1. Ba3EuTi4O10 (I4/mmm): HSEsol (remark: doubtful: it includes the strain energy of another functional's geometry) mixing energy relative to Ba2Ti2O5 and Eu2Ti2O5 in the P4/mmm structure 8.038 meV atom⁻¹